{"formula": "Nb_5 cluster supported on a MoTe2 monolayer", "case": "lowest total energy among the structures sampled, no cluster-surface reaction", "xc": "r2SCAN+rVV10", "remark": "this method missed its lab check; rests on an intact structure that is metastable against reacting with the surface", "energy gain per atom on clustering of isolated adatoms (positive if clustering is favourable) [eV]": 2.07, "detachment energy of one atom to an isolated adatom [eV]": 3.26, "energy required to break up into separate 3- and 2-atom clusters on the surface [eV]": 4.50}
{"formula": "Mo_2 on H-terminated Si(100)-(2×1), one H per dimer atom", "case": "lowest-energy configuration found, surface reaction allowed", "xc": "r2SCAN+rVV10", "remark": "this method missed its lab check; an atom lies within the surface; the lowest form lies wholly beneath the top layer; it reacts with the surface, and a lower structure may well be missing", "energy gain per atom on clustering of isolated adatoms (positive if clustering is favourable) [eV]": 0.11, "E/atom above the bulk metal [eV]": 2.46, "per-atom atomization energy of the supported cluster, to free atoms and the bare surface [eV]": 3.53}
{"formula": "Mn_4 on OH-covered monoclinic HfO2(-111) (terminal OH: 2.3 nm⁻², bridging OH: 2.3 nm⁻²)", "case": "lowest total energy among the structures sampled, no cluster-surface reaction", "xc": "r2SCAN+rVV10", "remark": "this method missed its lab check; rests on an intact structure that is metastable against reacting with the surface", "energy gain per atom on clustering of isolated adatoms (positive if clustering is favourable) [eV]": 0.59, "detachment energy of one atom to an isolated adatom [eV]": 0.96, "per-atom atomization energy of the supported cluster, to free atoms and the bare surface [eV]": 1.95, "energy required to break up into separate 2- and 2-atom clusters on the surface [eV]": 0.33}
{"formula": "a 4-atom In cluster on 4H-SiC(0001), with one H on each top Si atom", "case": "lowest form found, unreacted with the surface", "xc": "PBEsol", "remark": "the same calculation in r2SCAN+rVV10 missed its lab check; a larger cell may hold a lower, longer shape", "energy gain per atom on clustering of isolated adatoms (positive if clustering is favourable) [eV]": 1.05, "detachment energy of one atom to an isolated adatom [eV]": 2.08, "per-atom atomization energy of the supported cluster, to free atoms and the bare surface [eV]": 1.54, "energy required to break up into separate 2- and 2-atom clusters on the surface [eV]": 2.24}
{"formula": "2-atom In cluster on the Ag(111) surface", "case": "lowest total energy among the structures sampled, no cluster-surface reaction", "xc": "PBEsol", "remark": "the same calculation in r2SCAN+rVV10 missed its lab check", "energy gain per atom on clustering of isolated adatoms (positive if clustering is favourable) [eV]": 0.10, "detachment energy of one atom to an isolated adatom [eV]": 0.20, "per-atom atomization energy of the supported cluster, to free atoms and the bare surface [eV]": 2.61}
{"formula": "Pd_2 on clean Ge(100)-p(2×2) with buckled dimers", "case": "lowest-energy configuration found, surface reaction allowed", "xc": "r2SCAN+rVV10", "remark": "this method missed its lab check; an atom lies within the surface; the lowest form lies wholly beneath the top layer; it reacts with the surface, and a lower structure may well be missing", "energy gain per atom on clustering of isolated adatoms (positive if clustering is favourable) [eV]": -0.14, "per-atom atomization energy of the supported cluster, to free atoms and the bare surface [eV]": 4.34}
{"formula": "Ni_6/c-TaN(100) (clean surface, distorted cubic substrate)", "case": "lowest total energy among the structures sampled, no cluster-surface reaction", "xc": "r2SCAN+rVV10", "remark": "this method missed its lab check; rests on an intact structure that is metastable against reacting with the surface; the slab's magnetism may be an artefact; a soft, vacancy-free slab, unlike the real crystal; the flat form isn't level", "energy gain per atom on clustering of isolated adatoms (positive if clustering is favourable) [eV]": 0.63, "detachment energy of one atom to an isolated adatom [eV]": 0.97}
{"formula": "a 2-atom Bi cluster on β-Si3N4(10-10) with 4.5 NH2 and 4.5 NH per nm²", "case": "lowest form found, unreacted with the surface", "xc": "r2SCAN+rVV10", "remark": "this method missed its lab check; may include a change of the surface itself", "energy gain per atom on clustering of isolated adatoms (positive if clustering is favourable) [eV]": 1.19, "detachment energy of one atom to an isolated adatom [eV]": 2.37, "per-atom atomization energy of the supported cluster, to free atoms and the bare surface [eV]": 1.51}